Compound	Space group	System	Method	Remark	Result	observed
wurtzite GaAs	P6₃mc, hexagonal	(112̄0) surface plane, 4.1 Å film	DFT (PBE)	-	ionization potential 5.50 eV	GaAs (F-43m): ionisation energy 5.47 eV (vacuum-cleaved surface)
CuO	P42/mmc	(101) surface, 10.1 Å film	DFT (PBEsol)	-	work function Φ 5.47 eV	CuO (C2/c): work function 5.34 eV (photoemission)
TaN	-	(101̄0)-oriented slab, about 7 Å thick, with V for the outermost Ta	revPBE	-	electronic density of states near the Fermi level (within about 0.2 eV) 0.562 states/eV per atom	-
rhombohedral Al₄C₃	-	substitutional zinc on the aluminum site (site 1 of 2), 1 in 16	DFT (r2SCAN)	-	cell length a 3.334 Å; cell parameter along the c axis 25.11 Å; mean dopant–neighbour distance over the 4 closest atoms 2.081 Å; volumetric strain based on volume per atom 0.710 %	-
SnSiGeC3	Cm	-	r²SCAN0	-	computed bandgap 2.68 eV	-
chalcopyrite ZnGeAs₂	-	substitutional sulfur on the arsenic site, 1 in 16	DFT (PBEsol)	doubtful: it includes the strain energy of another functional's geometry	energy of substitution -0.06 eV	-
monoclinic Cs₂TeSe₄	C2/m, monoclinic	-	HSE06@PBE	-	computed bandgap 1.52 eV	-
rhombohedral BiAlO3	R3c	-	HSEsol	-	computed bandgap 3.94 eV	-